Neutral copper at an interstitial site in hexagonal perovskite cesium magnesium chloride (30-atom simulation cell) was studied in r2SCAN, where its maximum atomic displacement in the host lattice equals 0.298 Å.

Neutral lithium at an interstitial site in B1 lead telluride (32-atom simulation cell) was studied in PBEsol, where its maximum atomic displacement in the host lattice equals 0.269 Å.

Within PBE, a neutral arsenic-on-gallium antisite in InGaNAs in No. 160 (28-atom simulation cell) is found to have a maximum atomic displacement in the host lattice of 0.065 Å.

Within PBEsol, neutral copper at an interstitial site in In2Ga3AlAs6 in No. 156 (36-atom simulation cell) is found to have a maximum atomic displacement in the host lattice of 0.151 Å.

A neutral missing oxygen atom (site 3 of 4) in BaSrSb4O12 in No. 10 (36-atom simulation cell) was studied in PBE, where its maximum atomic displacement in the host lattice equals 0.219 Å.

Neutral hydrogen at an interstitial site in palladium silicide (Pd2Si) in No. 157 (27-atom simulation cell) was studied in PBEsol, where its maximum atomic displacement in the host lattice equals 0.201 Å.

A neutral K interstitial in K4PtNiH4 in P4/mmm (30-atom cell) was studied in PBEsol, where its maximum atomic displacement in the host lattice equals 0.577 Å.

Neutral lithium at an interstitial site in SrHfMoO6 in No. 216 (36-atom simulation cell) was studied in PBE, where its maximum atomic displacement in the host lattice equals 0.352 Å.

Within PBEsol, neutral hydrogen at an interstitial site in rock-salt tantalum carbide (32-atom simulation cell) is found to have a maximum atomic displacement in the host lattice of 0.139 Å.

Within PBE, a neutral O interstitial in CrNbC2 in R-3m (28-atom cell) is found to have a maximum atomic displacement in the host lattice of 0.325 Å.

Within r2SCAN, a neutral native sulfur interstitial in zirconium silicon sulfide (ZrSiS) in No. 129 (24-atom simulation cell) is found to have a maximum atomic displacement in the host lattice of 1.478 Å.

Within PBEsol, a neutral Al interstitial in ScAlN2 in P3m1 (36-atom cell) is found to have a maximum atomic displacement in the host lattice of 1.526 Å.

A neutral native sulfur interstitial in ordered CdS0.8Se0.2 in No. 160 (30-atom simulation cell) was studied in r2SCAN, where its maximum atomic displacement in the host lattice equals 1.432 Å.

A neutral missing molybdenum atom in TiMo in No. 65 (32-atom simulation cell) was studied in LDA, where its maximum atomic displacement in the host lattice equals 0.123 Å.

A neutral native oxygen interstitial in layered LCO in No. 166 (biaxial ε_∥ = +2% on (0001), 28 atoms/cell) was studied in PBE, where its maximum atomic displacement in the host lattice equals 0.574 Å.

A neutral missing oxygen atom (site 2 of 6) in ordered Hf0.75Zr0.25O2 in No. 25 (24-atom simulation cell) was studied in PBEsol, where its maximum atomic displacement in the host lattice equals 0.148 Å.